Calculated properties

Task: estimate the GGA-PBE result for LiAg2Zn in Fm-3m (remark: doubtful: the k-mesh, or the interpolation on it, may be too coarse).
Answer: density of electronic states g(E) within roughly 0.4 eV on either side of the Fermi level 0.318 states/eV per atom

Q: What does revPBE give for a sheet of TaTe2 (remark: doubtful)?
A: The density of electronic states g(E) within roughly 0.4 eV on either side of the Fermi level is 0.754 states/eV per atom.

Q: What does r2SCAN+SOC give for Hf2Ti5IrSi8 in Pm?
A: The density of electronic states g(E) within roughly 0.4 eV on either side of the Fermi level is 0.440 states/eV per atom.

Task: estimate the LDA result for GeSe2 in P-3m1 (remark: doubtful).
Answer: density of electronic states g(E) within roughly 0.4 eV on either side of the Fermi level 0.330 states/eV per atom

Task: estimate the r²SCAN result for HfTi in Cm.
Answer: density of electronic states g(E) within roughly 0.4 eV on either side of the Fermi level 0.979 states/eV per atom

Q: What does GGA-PBE give for HfTi2N3 in I4/mmm?
A: The density of electronic states g(E) within roughly 0.4 eV on either side of the Fermi level is 0.381 states/eV per atom.

Task: estimate the GGA-PBEsol result for spinel Cu2GeO4 in I41/amd.
Answer: density of electronic states g(E) within roughly 0.4 eV on either side of the Fermi level 0.512 states/eV per atom

Q: What does LDA give for Ti4Ni4GeSi3 in Pm (remark: doubtful: the average over energy may be far from the value at the Fermi level itself, and can even change the other way)?
A: The density of electronic states g(E) within roughly 0.4 eV on either side of the Fermi level is 0.503 states/eV per atom.

Q: What does GGA-PBE give for a neutral Ta-on-P antisite (site 3 of 7) in TaWMo5P7 in P3m1 (42-atom cell)?
A: The density of electronic states g(E) within roughly 0.4 eV on either side of the Fermi level is 0.439 states/eV per atom.

Task: estimate the GGA-PBE result for a substitutional W impurity at the Cr site (site 2 of 2) in MoCr3B4 in Amm2 (16.7% W).
Answer: density of electronic states g(E) within roughly 0.4 eV on either side of the Fermi level 0.605 states/eV per atom

Q: What does GGA-PBEsol give for a substitutional O impurity at the N site in δ′-Ti2N in I41/amd (1 in 10)?
A: The density of electronic states g(E) within roughly 0.4 eV on either side of the Fermi level is 0.480 states/eV per atom.

Task: estimate the GGA-PBEsol result for a substitutional C impurity at the N site (next to 3 Ti and 3 W) in Ti2TaWN4 in P3m1 (1 in 16).
Answer: density of electronic states g(E) within roughly 0.4 eV on either side of the Fermi level 0.419 states/eV per atom

Q: What does GGA-PBEsol give for a neutral O monovacancy (site 2 of 3) in NbV3O8 in Cmmm (24-atom cell)?
A: The density of electronic states g(E) within roughly 0.4 eV on either side of the Fermi level is 0.507 states/eV per atom, the spin polarisation in the vicinity of the Fermi level is 46.48 %, the total magnetic moment per cell is 9.114 Bohr magnetons and the maximum local spin moment is 1.622 Bohr magnetons.

Task: estimate the revPBE result for a neutral C vacancy (site 5 of 5) in HfTa2Nb2C5 in Cm (30-atom cell).
Answer: density of electronic states g(E) within roughly 0.4 eV on either side of the Fermi level 0.338 states/eV per atom

Task: estimate the GGA-PBEsol result for a neutral N monovacancy in NaLiBa6N2 in P-6m2 (30-atom cell).
Answer: density of electronic states g(E) within roughly 0.4 eV on either side of the Fermi level 0.935 states/eV per atom

Task: estimate the AM05 result for TiMoAl4 in Amm2 (under -1% of biaxial strain in the (010) plane (on the ordered crystal's own axes)).
Answer: density of electronic states g(E) within roughly 0.4 eV on either side of the Fermi level 0.618 states/eV per atom

Task: estimate the GGA-PBEsol result for a Cd substitutional (site 2 of 2) in 4H-Ag (1 in 36).
Answer: density of electronic states g(E) within roughly 0.4 eV on either side of the Fermi level 0.271 states/eV per atom

Q: What does GGA-PBEsol give for neutral Ti on the Si site (10-fold site) in HfTiSi4 in F222 (36-atom cell)?
A: The density of electronic states g(E) within roughly 0.4 eV on either side of the Fermi level is 0.413 states/eV per atom.

Q: What does r2SCAN+rVV10 give for neutral Al on the Ga site in GaAlNAs in R3m (28-atom cell)?
A: The density of electronic states g(E) within roughly 0.4 eV on either side of the Fermi level is 0.119 states/eV per atom.

Q: What does GGA-PBE give for MoW2N3 in R32?
A: The density of electronic states g(E) within roughly 0.4 eV on either side of the Fermi level is 0.551 states/eV per atom.

Task: estimate the rev-vdW-DF2 result for Si3C2Sn in Cm (remark: doubtful).
Answer: density of electronic states g(E) within roughly 0.4 eV on either side of the Fermi level 0.115 states/eV per atom

Task: estimate the rev-vdW-DF2 result for a neutral Si monovacancy (site 4 of 5) in Pt7PdGeSi7 in Pm (32-atom cell).
Answer: density of electronic states g(E) within roughly 0.4 eV on either side of the Fermi level 0.245 states/eV per atom

Task: estimate the r²SCAN result for a substitutional La impurity at the Ca site in 6R-CaSi2 in R-3m (1 in 8).
Answer: density of electronic states g(E) within roughly 0.4 eV on either side of the Fermi level 0.208 states/eV per atom

Q: What does GGA-PBEsol give for neutral Pt on the Si site (site 2 of 2) in Pt2Si in P31m (27-atom cell)?
A: The density of electronic states g(E) within roughly 0.4 eV on either side of the Fermi level is 0.431 states/eV per atom.